Simulation summary

GaAs (F-43m), Fe on Ga's site at the antiphase boundary on (110), after sliding sideways from the ideal structure, charge 0 | HSE06 on r2SCAN geometries (remark: not checked against measurements; an electronic state is unsure; the guest's magnetic state differs between sites) | segregation energy at the site closest to the fault plane (negative = bound) 0.003 eV
IrAl (Pm-3m), Ti substituting for Ir at the (110) antiphase boundary, displacement vector 1/2[1-11], after lateral displacement from the ideal structure | PBEsol on r2SCAN geometries (remark: not checked against measurements; the reference site may not be converged; the guest's magnetic state differs between sites) | segregation energy at the site closest to the fault plane (negative = bound) -0.888 eV
Ta (Im-3m), Cr on Ta's site at the coherent twin boundary on (112), after sliding sideways from the ideal structure | PBEsol on r2SCAN geometries (remark: not checked against measurements; the reference site may not be converged; this method finds another magnetic state) | segregation energy at the site closest to the fault plane (negative = bound) 0.089 eV
Re (P63/mmc), Ti on Re's site at the I2 stacking fault on (0001) | RPBE on r2SCAN geometries (remark: not checked against measurements) | segregation energy at the site closest to the fault plane (negative = bound) -0.455 eV
Al/Rh-terminated RhAl(110) with one Rh atom 2.3 Å below the surface replaced by Ir | rev-vdW-DF2 (remark: this method missed its lab check on pure metals; reference state: run without spin, though it may be magnetic) | E_segr from a like site at 4.3 Å depth to this site (negative if exothermic) 0.04 eV
ZnS (F-43m), Mg substituting for Zn at an intrinsic stacking fault (ISF) on (111), q = 0 | r2SCAN meta-GGA (remark: not checked against measurements) | segregation energy at the site closest to the fault plane (negative = bound) -0.025 eV | change in fault energy per 1% of sites, estimated for a dilute random solid solution -0.5 mJ/m²